Simulation summary

According to r2SCAN meta-GGA, the orthorhombic SnSi2Ge3(100) surface (Pmn2_1, #31) (4.0 Å film, hydrogen-capped) has an electron affinity χ of 2.85 eV.
At the r2SCAN meta-GGA level, the (11-20) surface of In3NP2 (P3m1) (7.9 Å film) shows an electron affinity χ of 4.45 eV.
According to DFT-LDA, the (001) surface of diamond cubic Si (Fd-3m) (21.8 Å film, hydrogen-capped) has an electron affinity χ of 4.22 eV.
According to HSE06 hybrid DFT, the trigonal Hg2ZnS2Se(11-20) surface (P3m1, #156) (8.3 Å film) has an electron affinity χ of 4.42 eV.
At the PBEsol+D3(BJ) level, a sheet of 4H-gallium selenide (3 layers) shows an electron affinity χ of 3.94 eV. Experiment gives GaSe (phase not stated) an electron affinity of 3.35 eV.
At the HSE06 hybrid DFT level, the (110) facet of orthorhombic titanium orthosilicate (TiSiO4) (Imm2, #44) (9.7 Å film) shows an electron affinity χ of 5.07 eV.
According to HSE06@PBE, a sheet of monoclinic ZrSeS2 (Pm, #6) (1 layer) (remark: doubtful) has an electron affinity χ of 4.30 eV.
According to WC, the orthorhombic Cd3SeTe2(100) surface (Imm2, #44) (9.0 Å film) has an electron affinity χ of 3.86 eV.
According to DFT-LDA, a (0001) film of Rb3Bi (about 12 Å thick) has an electron affinity χ of 2.36 eV.
At the DFT-LDA level, the (11-20) surface of GeSnSSe (R3m) (4.0 Å film) shows an electron affinity χ of 3.82 eV.
According to HSE06 hybrid DFT, the monoclinic Al5InP6(010) surface (Cm, #8) (5.9 Å film) has an electron affinity χ of 4.98 eV.
At the r2SCAN meta-GGA level, the tetragonal ordered Ge0.5SiSn0.5C(100) surface (I-4m2, #119) (3.5 Å film) shows an electron affinity χ of 3.60 eV.
At the DFT (PBE) level, the rhombohedral GdAgS2(11-20) surface (R3m, #160) (8.8 Å film) shows an electron affinity χ of 3.83 eV.
At the DFT (PBEsol) level, the zinc-blende ZnTe(110) surface (4.4 Å film) shows an electron affinity χ of 2.99 eV. In the lab, ZnTe (cubic, F-43m) shows an electron affinity of 3.5 eV.
At the r²SCAN+D3(BJ)-ATM level, a sheet of 3R-tungsten disulfide (3 layers) (remark: doubtful) shows an electron affinity χ of 4.08 eV.
According to rSCAN, the cubic strontium fluoride(111) surface (6.8 Å film) has an electron affinity χ of 1.10 eV.